Computed values

With r²SCAN, we obtain for AgZn₃ (#194) a net spin moment of 0.00 μB per atom.
With r²SCAN, we obtain for a TmPdSn(210) slab (#62) a surface energy σ of 1.20 J m⁻².